DFT results

reactant complex of the gas-phase abstraction Ru(C6H6)(chd) + Cl → Ru(cyclo[CH2CHCHCHCHCH])(C6H6) + HCl, doublet; chd: 1,3-cyclohexadiene by ωB97M-V//ωB97X-D3(BJ) (remark: not checked against measurements) → 298 K enthalpy referenced to the isolated reactants -171.9 kJ mol⁻¹
MoF₆···N₂H₄ precursor complex on the gas-phase protolysis pathway to Mo(NH₂NH)F₅ + HF, calculated as a singlet by PBE0-D3(BJ)//ωB97X-D3(BJ) (remark: not checked against measurements) → 298 K enthalpy referenced to the isolated reactants -79.0 kJ mol⁻¹
the reactant complex of the gas-phase silylation ScBr3 + Si2H6 → Sc(SiH3)Br2 + SiH3Br, singlet by PBE0-D3(BJ)//ωB97X-D3(BJ) (remark: not checked against measurements) → 298 K enthalpy referenced to the isolated reactants -52.4 kJ mol⁻¹
pre-reactive complex in the gas-phase reaction of WCl₅ with Si(OCH₃)(OSiH₃)₃ to give W(CH₃O)Cl₄ and SiCl(OSiH₃)₃, doublet; second reactant: a molecular model of a methoxy group; surface modeled: silica by ωB97M-V//ωB97X-D3(BJ) (remark: not checked against measurements; strong spin-orbit coupling is left out) → 298 K enthalpy referenced to the isolated reactants -80.2 kJ mol⁻¹
the product complex of the gas-phase ligand exchange Rh(hfac)(CO)2 + AlH3 → RhH(CO)2 + AlH2(hfac), singlet; hfac: hexafluoroacetylacetonate by ωB97M-V//ωB97X-D3(BJ) (remark: not checked against measurements) → 298 K enthalpy referenced to the isolated reactants -266.1 kJ mol⁻¹
reactant complex of the gas-phase silylation Cu(Me-amd) + SiH4 → Cu(SiH3) + HMe-amd, singlet; HMe-amd: N,N'-dimethylacetamidine, Me-amd: N,N'-dimethylacetamidinate by PBE0-D3(BJ)//ωB97X-D3(BJ) (remark: not checked against measurements) → 298 K enthalpy referenced to the isolated reactants -99.9 kJ mol⁻¹
reactant complex (RC) for the ligand-exchange reaction AlCl₃ + Zn(C₂H₅)₂ → Al(C₂H₅)Cl₂ + Zn(C₂H₅)Cl in the gas phase, calculated as a singlet by r²SCAN-D4//ωB97X-D3(BJ) (remark: not checked against measurements) → 298 K enthalpy referenced to the isolated reactants -45.5 kJ mol⁻¹
ligand-transfer intermediate in the gas-phase reaction WCl₆ + AlI₃ → WCl₅I + AlClI₂, on the singlet surface but off the reaction path, with the old bonds as well as the new by PBE0-D3(BJ)//ωB97X-D3(BJ) (remark: not checked against measurements) → 298 K enthalpy referenced to the isolated reactants 11.7 kJ mol⁻¹
an intermediate of the gas-phase ligand exchange TaI5 + BH3 → TaHI4 + BH2I, singlet, with both the old and the new bonds by ωB97M-V//ωB97X-D3(BJ) (remark: not checked against measurements) → 298 K enthalpy referenced to the isolated reactants -80.7 kJ mol⁻¹
reactant complex of the gas-phase ligand exchange Cu(dmap)2 + BH3 → CuH(dmap) + BH2OCH(CH2N(CH3)2)(CH3), doublet; dmap: 1-dimethylamino-2-propoxide by PW6B95-D3(BJ)//ωB97X-D3(BJ) (remark: not checked against measurements) → 298 K enthalpy referenced to the isolated reactants -158.7 kJ mol⁻¹
an intermediate of the gas-phase addition Ta((CH3)3CN)(N(CH3)2)3 + BH3 → TaH(BH2NC(CH3)3)(N(CH3)2)3, singlet, with both the old and the new bonds by PBE0-D3(BJ)//ωB97X-D3(BJ) (remark: not checked against measurements) → 298 K enthalpy referenced to the isolated reactants -182.8 kJ mol⁻¹
product complex for the gas-phase ligand-exchange reaction WF₆ + Zn(C₂H₅)₂ → W(C₂H₅)F₅ + Zn(C₂H₅)F, calculated as a singlet by PBE0-D3(BJ)//ωB97X-D3(BJ) (remark: not checked against measurements) → 298 K enthalpy referenced to the isolated reactants -49.3 kJ mol⁻¹